r²SCAN+rVV10 predicts that a Ga2Se3 monolayer (α-In2Se3 prototype) (at -4% biaxial strain, in a form that is polar, but stacked as AbBaC, on the polar form's lattice) (remark: not checked against measurements) has a total-energy difference E − E(polar) of 17.50 meV per 5-atom cell.
r²SCAN+rVV10 gives an α-In2Se3-type monolayer of In2Se3 (in a form with sixfold metals and the middle anion moved along a lattice vector, on the polar form's lattice) (remark: not checked against measurements) a total-energy difference E − E(polar) of 11.79 meV per 5-atom cell.